DFT results

Task: estimate the SevenNet-0 (machine-learned potential) result for MoSi2-type Au2Al (at 8 GPa).
Answer: volume per atom 16.1 Å3/atom

Q: What does TPSS give for CrTaN2 [P4/mmm] (spins alternating (110) planes)?
A: The total magnetic moment per atom is 0.00 Bohr magnetons per atom.

Task: estimate the DFT-PBE result for FeAg3InAl5 [P3m1].
Answer: largest on-site spin moment 0.000 Bohr magnetons

Task: estimate the DFT-r2SCAN result for Pb2CuTeO6 [I4/m] (+2% biaxial strain in the (001) plane, other dimensions held) (remark: doubtful).
Answer: hole effective mass (harmonic mean over directions) 2.446 m₀